Simulation summary

Formula & Space group & Theory & Result \\
\hline
Co$_{2}$VGe (cobalt vanadium germanide) & No. 225 & r²SCAN & colour CIELAB (L*) 79; colour CIELAB (a*) -4; colour CIELAB (b*) -8; colour CIELAB (C*) 9 \\
PdCr2Se4 & Fd-3m & r²SCAN & states at the Fermi level per eV per atom of its element (Pd 4d) 0.88; states at the Fermi level per eV per atom of its element (Cr 3d) 0.31; states at the Fermi level per eV per atom of its element (Se 4p) 0.37 \\
Cl3 La3 O6 Pu1 & No. 4 & r²SCAN+U & sizes of spin moments (with spin-orbit coupling, Pu) 1.95 μB; sizes of spin moments (with spin-orbit coupling, O) 0.08 μB; net spin moment (with spin-orbit coupling) 1.89 μB per formula unit \\
Ti-Fe-Co compound Ti$_{6}$FeCo$_{5}$ & No. 65 & r²SCAN & energy of formation -0.38 eV per atom \\
V-Mo-Sn compound V$_{4}$MoSn & No. 65 & r²SCAN & volume 14.9 Å³ per atom \\
Ti$_{3}$Mo$_{3}$B$_{4}$ (titanium molybdenum boride) & No. 38 & r²SCAN & volume 11.3 Å³ per atom \\
CoRuSe$_{2}$ (cobalt ruthenium selenide) & No. 115 & r²SCAN+rVV10 & interband ε2 (0.5 eV) 8.2; interband ε2 (0.75 eV) 8.0; interband ε2 (1 eV) 12; interband ε2 (1.25 eV) 17; interband ε2 (1.5 eV) 22; interband ε2 (2 eV) 15 \\
RbCrMoF$_{6}$ (rubidium chromium molybdenum fluoride) & No. 15 & r²SCAN+U & Neel temperature 19 K; mean field temperature 61 K; Curie Weiss temperature 41 K; magnon bandwidth 17 meV; fastest magnon speed 1.4 km/s; slowest magnon speed 0.10 km/s \\
Ba$_{2}$LaNpO$_{6}$ (barium lanthanum neptunium oxide) & No. 14 & r²SCAN & electron mass (along b) 18 m_e; electron mass (at 18° from the normal to the bc plane) 36 m_e \\
Pd7AgSe2 & I4/mmm & r²SCAN & energy of formation -0.12 eV per atom \\
Mg-Mn-Pt compound MgMnPt$_{2}$ & No. 139 & r²SCAN & nearest neighbours (Mg–Pt) 2.72 Å; nearest neighbours (Mn–Pt) 2.72 Å \\
(NH4)2C6O8N6 & C2/m & HSE & theoretical band gap 1.64 eV \\
Co1 Mg1 O24 P6 Sn2 V3 & No. 1 & r²SCAN+U shifted to the HSE06 gap & refractive index at 589 nm (at 10° from a) 1.67; refractive index at 589 nm (at 44° from c) 1.63; refractive index at 589 nm (at 53° from c) 1.90 \\
RaEuBr4 & C2/c & r²SCAN+rVV10 & sizes of spin moments (with spin-orbit coupling, Eu) 6.88 μB; net spin moment (with spin-orbit coupling) 6.98 μB per formula unit \\
Pd6Pt2Sn & C2/m & r²SCAN & electrons per atom (filled shells, Sn 5p) 2.5; band centre from the Fermi level (filled shells, Sn 5p) -4.55 eV \\
Sb1 Sc5 Si2 & No. 140 & r²SCAN & bulk modulus 86 GPa \\
LaRhIrAs$_{2}$ (lanthanum rhodium iridium arsenide) & No. 129 & r²SCAN & theoretical band gap 0.00 eV \\
CsNa2GdBr6 & No. 146 & HSE & theoretical band gap 5.37 eV \\
S3 Te1 Tl1 & No. 12 & r²SCAN+rVV10 & energy of formation -0.12 eV per atom \\
Bi1 Cd1 I1 Se2 & No. 12 & r²SCAN+SOC & r2SCAN gap with the coupling 1.27 eV \\
perovskite YTiO3 & Pnma & r²SCAN+U & other spins edge below the valence band top 3.06 eV; other spins edge above the conduction band bottom 0.53 eV \\
As1 Ge1 P1 Sn1 & No. 156 & r²SCAN+rVV10 & interband ε2 (3 eV) 23; interband ε2 (5 eV) 10 \\
Pd-Au-Sn compound Pd$_{3}$AuSn$_{6}$ & No. 166 & r²SCAN & nearest neighbours (Pd–Sn) 2.72 Å; nearest neighbours (Pd–Au) 2.76 Å \\
ZrTi$_{3}$Se$_{6}$ (zirconium titanium selenide) & No. 148 & r²SCAN & largest spin moment within a sphere 0.84 μB \\